Computed values

C15 YIr2, neutral Ir vacancy defect, 24-atom cell / DFT (r2SCAN) / average DOS within approximately ±0.4 eV of the Fermi level 0.683 states/eV per atom
Y2Sc3AlN6 (space group Pmmm) / PET-OMat-S (machine-learned potential) / volume per atom 12.3 Å³/atom
NaLiGa8 (space group #12), neutral Ga vacancy defect (site 4 of 4), 30-atom cell, from the pure elements / MACE-MPA-0 (machine-learned potential) / formation enthalpy 0.41 eV
CoCu2 (0001) surface (space group #164), 12.7 Å film / revPBE / surface energy σ 1.62 J/m²
monoclinic hafnium dioxide (010) surface, 7.8 Å film / DFT-PBE / E_vac − E_VBM 3.78 eV
B4N3P (space group Cm), C substituting for N (site 2 of 3), 1 in 15 / DFT-PBEsol / average DOS within approximately ±0.4 eV of the Fermi level 0.092 states/eV per atom
Pt3Au (001) surface (space group #15), 4.6 Å film / PW91 (remark: doubtful: it includes the strain energy of another functional's geometry) / surface energy σ 1.12 J/m²
TiNb2AlC2 (space group #156), neutral Al vacancy defect (next to 6 Al, 3 Nb and 3 Ti), 48-atom cell / DFT-PBEsol / average DOS within approximately ±0.4 eV of the Fermi level 0.435 states/eV per atom